formula & case & theory & remark & adsorption energy for molecular (undissociated) adsorption, negative if favourable [eV] \\
\hline
amorphous Al$_2$O$_3$ surface with an OH density of 7.2 nm⁻² & acetylacetone (enol) adsorbed, 1.11 nm² cell & optB88-vdW//r²SCAN+rVV10 & not checked against measurements; one patch of a glass that a learned potential made; the slab has a lower form & -1.52 \\
bare Ru(0001) & trimethylaluminium adsorbed on a full inhibitor layer of butanethiol (bound by BuSH → C4H9S* + ½ H2; 5.7 per nm²), 1.57 nm² cell & rev-vdW-DF2//r²SCAN+rVV10 & not checked against measurements & -0.35 \\
amorphous Ta$_2$O$_5$ surface with an OH density of 4.7 nm⁻² & H2 adsorbed on a full inhibitor layer of acetylacetone (enol) (bound by Hacac + OH* → C5H7O2* + H2O; 3.1 per nm²), 1.27 nm² cell & rev-vdW-DF2//r²SCAN+rVV10 & r2SCAN+rVV10 missed its lab check on layers' densities and losses; one patch of a glass that a learned potential made; the slab has a lower form & -0.10 \\
bare TiN(100) & tricarbonyl(trimethylenemethane)ruthenium adsorbed on a full inhibitor layer of benzotriazole (bound by benzotriazole → C6H4N3* + ½ H2; 5.0 per nm²), 1.78 nm² cell & optB88-vdW//r²SCAN+rVV10 & not checked against measurements & -0.50 \\
bare W(110) & bis(cyclopentadienyl)dimethylhafnium adsorbed on a full inhibitor layer of acetylacetone (enol) (bound by Hacac → C5H7O2* + ½ H2; 2.7 per nm²), 1.48 nm² cell & rev-vdW-DF2//r²SCAN+rVV10 & not checked against measurements & -0.56 \\
amorphous InGaZnO$_4$ surface with an OH density of 6.9 nm⁻² & HfCl4 adsorbed on a full inhibitor layer of butanethiol (bound by BuSH + OH* → C4H9S* + H2O; 5.2 per nm²), 1.16 nm² cell & rev-vdW-DF2//r²SCAN+rVV10 & not checked against measurements; one patch of a glass that a learned potential made; the slab has a lower form & -0.20 \\
amorphous SiO$_2$ surface with 4.1 F atoms per nm² & tricarbonyl(trimethylenemethane)ruthenium adsorbed, 1.45 nm² cell & ωB97M-V//r²SCAN+rVV10 & not checked against measurements; one patch of a glass that a learned potential made; the slab has a lower form & -0.74 \\
amorphous Si$_3$N$_4$ with 4.3×10¹⁴ cm⁻² NH$_2$ and 4.3×10¹⁴ cm⁻² NH & bis(cyclopentadienyl)ruthenium adsorbed on a full inhibitor layer of acetic acid (bound by AcOH + NH2* → C2H3O2* + NH3; 4.3 per nm²), 1.16 nm² cell & r²SCAN+rVV10 & not checked against measurements; one patch of a glass that a learned potential made; the slab has a lower form & -0.76 \\
amorphous HfO2 with 6.7 OH per nm² & (benzene)(1,3-cyclohexadiene)ruthenium adsorbed, 1.19 nm² cell & rev-vdW-DF2//r²SCAN+rVV10 & not checked against measurements; one patch of a glass that a learned potential made & -1.01 \\
OH-terminated a-WO$_3$ (4.1 OH/nm²) as a model for tungsten native oxide & MoO2Cl2 adsorbed on a full inhibitor layer of acetic acid (bound by AcOH + OH* → C2H3O2* + H2O; 3.4 per nm²), 1.46 nm² cell & rev-vdW-DF2//r²SCAN+rVV10 & not checked against measurements; one patch of a glass that a learned potential made & -0.72 \\
pristine Mo(110) & tricarbonyl(trimethylenemethane)ruthenium adsorbed on a full inhibitor layer of butanal (bound by butanal → C4H7O* + ½ H2; 5.9 per nm²), 1.54 nm² cell & rev-vdW-DF2//r²SCAN+rVV10 & not checked against measurements & -0.38 \\
pristine Cu(111) & HfCl4 adsorbed on a full inhibitor layer of butyl(dimethylamino)dimethylsilane (bound by SiMe2(nBu)(NMe2) → SiC8H20N* + ½ H2; 1.3 per nm²), 1.48 nm² cell & rev-vdW-DF2//r²SCAN+rVV10 & not checked against measurements; it binds more strongly between the inhibitors & -0.50 \\